Computed values

Compound; Case; Theory; Remark; Electric quadrupole coupling constant C_Q of the ²H nucleus [MHz]; Quadrupole asymmetry parameter η
InGaZnO₄ in the amorphous state; "H atom (of a hydroxyl; nearest O at 0.972 and 2.49 Å; its O has Zn at 2.09 Å (which has 5 O), In at 2.18 Å (6 O), Zn at 2.28 Å (4 O)) at interstitial H (charge -1; as a hydroxyl; nearest metals Zn at 2.6 Å, Zn at 2.7 Å, In at 2.7 Å, Ga at 3.1 Å and Ga at 3.3 Å)"; LAK on r2SCAN geometries; "such values missed their lab check, which had only other elements; a learned potential made the glass; metals trap two of the electrons, and in HSE06 such forms are almost never as stable as charge +1; includes a lasting rearrangement of the glass"; 0.285; 0.03